DFT results

Formula & Symmetry & Case & Method & Result \\
\hline
AgBGeO$_{4}$ & I-4 & - & r2SCAN & Fröhlich coupling constant α for electrons 1.60; stabilisation energy of the electron polaron 112 meV; conduction-band polaron mass 0.55 m₀; valence-band Fröhlich constant 5.17; stabilisation energy of the hole polaron 384 meV; mean longitudinal optical phonon energy 68 meV \\
TcP3 & Pnma & - & r2SCAN & temperature derivative of the conduction band minimum energy at 300 K without thermal expansion -0.19 meV/K; ZPR_c at fixed lattice constants -49 meV; phonon-induced CBM shift at T = 300 K in a fixed cell -83 meV \\
magnesium metagermanate (MgGeO$_{3}$) & P2$_{1}$/m & at 300 K & r2SCAN+rVV10 & lattice thermal conductivity κ$_{L}$ of an individual 100 nm crystallite along the a axis 9.9 W/(m·K); κ$_{L}$ along b in a single 100 nm grain 27 W/(m·K); c-axis κ$_{ph}$ within one 100 nm crystallite 4.0 W/(m·K) \\
HfP$_{4}$S$_{12}$ & I4$_{1}$/a & - & r2SCAN & high-frequency dielectric constant 5.45; phonon contribution to the static permittivity 2.64; refraction index 2.34; n$_{max}$ − n$_{min}$ 0.389; below-bandgap Fresnel reflectance 0.160; α$_{el}$ 57.4 Å³ per formula unit \\
tellurium(VI) oxide (TeO$_{3}$) & P6$_{3}$22 & at 300 K & r2SCAN & 50% thermal conductivity accumulation frequency at 100 nm grain size 134 cm⁻¹; 90% thermal conductivity accumulation frequency at 100 nm grain size 270 cm⁻¹ \\
PaPt$_{3}$ & P6$_{3}$/mmc & - & r2SCAN & resistivity ρ at 300 K 26 micro-ohm cm \\
kusachiite (bismuth cuprate) & - & at 300 K & r2SCAN & median phonon MFP for thermal transport 56 nm; median group speed of heat-conducting phonon modes 1.8 km s⁻¹; median lifetime of heat-carrying phonons 29 ps \\
NdO$_{2}$Rb & R-3m & at 600 K & r2SCAN & lattice component of thermal conductivity (κ$_{l}$) 2.6 W/(m·K); κ$_{lat}$ without phonon-isotope scattering 2.6 W/(m·K); lattice thermal conductivity κ$_{L}$ for 100 nm grains 2.3 W/(m·K); lattice heat diffusivity 1.2 mm²/s; C$_{V}$ per unit volume 2.13 MJ/(m³ K); heat-capacity-weighted anharmonic phonon linewidth as a percentage of frequency 5.9 \\